At the r2SCAN level, an ordered alloy with vanadium at a site fraction x = 1/16 on the molybdenum sublattice of Mo (molybdenum) in #229 (neutral Mo$_{15}$V supercell, space group Pm-3m, uniaxial tension along [100], transverse stresses relaxed) shows an ε$_{trans}$ (⊥ load, ⊥ [010]) at ε$_{axial}$ = +15% of -4.2 % and an ε$_{trans}$ (⊥ load, ⊥ [010]) at ε$_{axial}$ = +17.5% of -5.1 %.
According to r²SCAN ΔSCF, an O atom (of a hydroxyl; neighbours In at 2.24 Å (which has 6 O), In at 2.28 Å (5 O), In at 2.33 Å (6 O); H at 1.004 Å; 1.0 Å from the defect) at interstitial H (charge +1; as a hydroxyl; nearest metals In at 2.6 Å, In at 2.6 Å, In at 2.6 Å, In at 2.8 Å and In at 3.2 Å) in amorphous oxide of In and Ga in the atomic ratio 3:1 (remark: a learned potential made the glass; includes a lasting rearrangement of the glass; without the cell's charged background, about 0.2 eV higher per unit of positive charge) has an oxygen 1s core-level binding energy minus its mean value in the film without defects of 0.94 eV.